Computed values

Calculations on Sr2MgAg [R3m] with GGA-PBEsol yield a frequency of the lowest Γ-point optical mode (negative values denote imaginary frequencies) of 68.33 1/cm, a phonon-limited in-plane resistivity ρ_ab at 300 K of 18.75 μΩ·cm, a phonon-limited resistivity along the c axis at 300 K of 23.81 μΩ·cm, a total EPC strength λ of 0.282 and an electronic mean free path ℓ at 300 K of 9.090 nm.
Calculations on InAl2P3 [I-4m2] with r²SCAN yield a mean atomic volume of 22.1 Å³/atom.
With r²SCAN+D3(BJ)+SOC, we obtain for BaHgSe2 [#38] (+2% uniaxial strain along [100]) an E_strain of 1.989 meV atom⁻¹ and an axial stress under uniaxial loading (tensile positive) of 1.026 GPa.
With r²SCAN+D3(BJ)-ATM, we obtain for Ca3P2O8 [#12] a static relative permittivity of 24.4. Experiment gives Ca3P2O8 (α, P21/c) a static permittivity of 9.1 (ceramic, microwave frequency, sintered 1500 C for 10 min).
Calculations on Mg2Hg4Te5Se [#8] with HSE yield a mean atomic volume of 33.6 Å³/atom.
Calculations on HgIn2PbBr4 [C2/m] with evGW0@r²SCAN yield a computed E_g of 2.22 eV.
With PET-MAD-S 1.6 (machine-learned potential), we obtain for Cd2MgSeTe2 [#8] a mean atomic volume of 32.4 Å³/atom.
With DFT-LDA, we obtain for MgY2Co2 [#71] (at 1.5 GPa) a density of states N(E) averaged over approximately E_F ± 0.2 eV of 0.611 states/eV per atom.
Calculations on InGaPSb [#25] (-1.5% uniaxial strain along [100]) with HSE yield a computed direct band gap of 0.482 eV, an E_strain of 1.771 meV atom⁻¹ and an axial stress under uniaxial loading (tensile positive) of -1.395 GPa.
With r²SCAN, we obtain for V4In3 [#191] (remark: not the ground state; doubtful) a second-order elastic constant C33 of 244.8 GPa, a second-order elastic constant C44 of 73.77 GPa, a Poisson's ratio (Hill) of 0.387, a longitudinal sound velocity v_l (polycrystalline) of 4.590 km s⁻¹, a transverse sound velocity v_t of the polycrystalline aggregate of 1.971 km s⁻¹ and an elastic Debye temperature θ_D of 256.1 K.
With rVV10, we obtain for Hf3Sn2SSe9 [#156] a compression modulus of 35 GPa.
Calculations on NaBeP [#129] with DFT-LDA yield a compression modulus of 59 GPa.
Calculations on CrB-type TaB with GGA-PBEsol yield a frequency of the lowest Γ-point optical mode (negative values denote imaginary frequencies) of 171.3 1/cm.
Calculations on Pd3Nb2O8 [#2] with HSE12s (remark: doubtful) yield a directionally averaged hole effective mass (harmonic mean) of 1.634 m0.
Calculations on MoSTe [R3m] (+2% biaxial strain in the (0001) plane, other dimensions held) with PET-OMAD-S+D3(BJ) (machine-learned potential) yield an E_strain of 12.80 meV atom⁻¹ and a mean biaxial stress (tension positive) of 5.116 GPa.
Calculations on CdInGaSe2Te2 [#5] (at 1 GPa) with HISS yield a computed direct band gap of 2.128 eV.